Calculated properties

r²SCAN+U+rVV10 gives RbSrCrCl6 (space group P-31c) a magnitude of the Sr quadrupole coupling constant of 34.1 MHz, a highest NQR transition frequency for Sr of 5.68 MHz, a zz component of the Cr electric-field-gradient tensor in its principal axis system of -0.162 ×10²¹ V/m², an EFG asymmetry (Cr) of 0.00, a magnitude of the Cr quadrupole coupling constant of 0.589 MHz and a highest NQR transition frequency for Cr of 0.294 MHz.

r²SCAN gives Ca6N3Br2Cl (space group P-3m1, trigonal) a magnitude of the Cl quadrupole coupling constant of 4.54 MHz and a highest NQR transition frequency for Cl of 2.27 MHz.